Compound	Symmetry	System	Functional	Remark	Result
BiThTe	P4/nmm	-	r²SCAN	-	lattice parameter a 4.526 Å; c 9.235 Å; volumetric mass density 9.981 g/cm³; average distance from each atom to its closest neighbor 3.269 Å
SnCdO2	P4/nmm	-	rev-vdW-DF2	-	mean atomic volume 16 Å³/atom
AlGaNSb	P3m1	-	r2SCAN+rVV10	-	mean density of states in a window of roughly ±0.2 eV centred on E<sub>F</sub> 0.323 states/eV per atom
SmCo2Ge2	I4/mmm	-0.8% biaxial strain in the (001) plane	GGA-PBEsol	-	mean atomic volume 16 Å³/atom
GeSiN<sub>2</sub>O	Cc	+1% (100) biaxial strain	GGA-PBE	-	mean atomic volume 13 Å³/atom
BaSr2Ti3O9	P-3m1	-	rigid-ion Morse (force field)	-	mean atomic volume 12 Å³/atom
HfPbO<sub>2</sub>S	P4/mmm	under 3 GPa pressure	SevenNet-l3i5 (machine-learned potential)	-	bulk modulus K 128 GPa
NaLaTi2O6	I-42m	+4.5% shear strain between [110] and [001]	GGA-PBEsol	doubtful	directionally averaged hole effective mass (harmonic mean) 1.919 m_0